Compound, Symmetry, System, Method, Remark, Result
amorphous SiO2 surface at a coverage of 4.1 OH per nm², -, "C atom (in C2H8NSi; bonded to 3 H and N; one of 2 alike) of the adsorbed product of the step O-SiH(NMe2)2* → O-SiH2(NMe2)* + MeN=CH2 (earlier: SiH(NMe2)3 binds at O-H and loses NMe2 as HNMe2), areal coverage of 0.69 per square nanometer", r²SCAN ΔSCF on r²SCAN+rVV10 geometries, "its lab check passed, but had no case like this; one small patch, and a learned potential made the glass; the surface is metastable, as it has a lower form; the product may have lower forms", "C 1s core-level binding energy (CLBE, from the surface's pre-adsorption vacuum level, aligned to one measured peak) 291.40 eV"
indium gallium zinc oxide InGaZnO4, "P2/m, No. 10", "phosphorus dopant on an oxygen site, Ga and Zn ordered in rows, charge 0, spin 1/2, on the O site with 2 Ga and 2 Zn at a mean 2.03 Å, about Cs symmetry, nucleus: Ga with 3 O at 1.84 to 1.90 Å and 1 P at 2.21 Å, 2.21 Å from the atom with the most spin, mean of 2 alike", DFT-HSE06, this charge is never the stable one; the isotropic part lacks core polarization, smallest-magnitude principal value of the ⁶⁹Ga hyperfine tensor -66.8 MHz; intermediate-magnitude principal value of the ⁶⁹Ga hyperfine tensor -70.2 MHz; principal value of A(⁶⁹Ga) with the greatest magnitude -74.1 MHz